{"compound": "CsRb3Zn2F9", "space_group": "P-3m1", "method": "DFT (r2SCAN)", "magnetic polarization J [T]": 0.043, "spin polarization P at the Fermi energy [%]": -100}
{"compound": "RuPd2Pt8", "space_group": "C2/m", "method": "DFT (r2SCAN)", "magnetic polarization J [T]": 0.35, "spin polarization P at the Fermi energy [%]": 2}
{"compound": "Ba2AlZrS5", "space_group": "Cmc2_1", "method": "r2SCAN+rVV10", "magnetic polarization J [T]": 0.021, "spin polarization P at the Fermi energy [%]": 62}
{"compound": "Sr2ScMoO6", "space_group": "P2_1/c", "method": "r2SCAN+U", "magnetic polarization J [T]": 0.090}
{"compound": "MnPd2O6", "space_group": "P-31m", "method": "r2SCAN+rVV10", "magnetic polarization J [T]": 0.35}
{"compound": "K2PaNpN4", "space_group": "P2/m", "method": "DFT (r2SCAN)", "magnetic polarization J [T]": 0.17}
{"compound": "SrCa4Zn2", "space_group": "P2_1/m", "method": "DFT (r2SCAN)", "magnetic polarization J [T]": 0.016, "spin polarization P at the Fermi energy [%]": -12}
{"compound": "USn2S4", "space_group": "Pbam", "method": "r2SCAN+rVV10", "magnetic polarization J [T]": 0.12}
{"compound": "Na2GaMoF8", "space_group": "Cmmm", "method": "r2SCAN+U", "magnetic polarization J [T]": 0.22}
{"compound": "Rb2Pu2O7", "space_group": "Imma", "method": "r2SCAN+U", "magnetic polarization J [T]": 0.25}
{"compound": "FrEuSiS4", "space_group": "P2_12_12_1", "method": "r2SCAN+rVV10", "magnetic polarization J [T]": 0.36}
{"compound": "FeNi6Rh", "space_group": "P4/mmm", "method": "DFT (r2SCAN)", "magnetic polarization J [T]": 1.13, "spin polarization P at the Fermi energy [%]": -69}
{"compound": "RaOsF6", "space_group": "R-3m", "method": "DFT (r2SCAN)", "magnetic polarization J [T]": 0.19}
{"compound": "Fe4Pd5Pt", "space_group": "P4/mmm", "method": "DFT (r2SCAN)", "magnetic polarization J [T]": 1.21, "spin polarization P at the Fermi energy [%]": -56}
{"compound": "Rb2(O2)F2", "space_group": "P2_1/c", "method": "DFT (r2SCAN)", "magnetic polarization J [T]": 0.17}
{"compound": "Na2MnTi2Se6", "space_group": "C2/m", "method": "DFT (r2SCAN)", "magnetic polarization J [T]": 0.23}
{"compound": "Ce3ZnS6", "space_group": "Cmc2_1", "method": "DFT (r2SCAN)", "magnetic polarization J [T]": 0.095, "spin polarization P at the Fermi energy [%]": 100}
{"compound": "Li2Ba2Cd", "space_group": "Immm", "method": "DFT (r2SCAN)", "magnetic polarization J [T]": 0.006, "spin polarization P at the Fermi energy [%]": -38}
{"compound": "Tl3Cr2Cl7", "space_group": "I4/mmm", "method": "r2SCAN+U+rVV10", "magnetic polarization J [T]": 0.30, "spin polarization P at the Fermi energy [%]": 100}
{"compound": "CeU4O10", "space_group": "I4/mmm", "method": "r2SCAN+U", "magnetic polarization J [T]": 0.46, "spin polarization P at the Fermi energy [%]": 100}
{"compound": "VMnAl2", "space_group": "F-43m", "method": "DFT (r2SCAN)", "magnetic polarization J [T]": 0.054, "spin polarization P at the Fermi energy [%]": -62}
{"compound": "TiFePt14", "space_group": "P4/mmm", "method": "DFT (r2SCAN)", "magnetic polarization J [T]": 0.27, "spin polarization P at the Fermi energy [%]": -2}
{"compound": "NiPt8Ga2", "space_group": "C2/m", "method": "DFT (r2SCAN)", "magnetic polarization J [T]": 0.090, "spin polarization P at the Fermi energy [%]": -3}
{"compound": "TiMn2C", "space_group": "P4/nmm", "method": "DFT (r2SCAN)", "magnetic polarization J [T]": 0.028, "spin polarization P at the Fermi energy [%]": -3}